Computed values

Within r2SCAN, an interstitial Cl atom (Cl_i) in c-BN (q = +1) is found to have a distance from Cl to B (the nearest B) of 1.60 Å and a distance from Cl to N (the 2 nearest N) of 1.68 Å.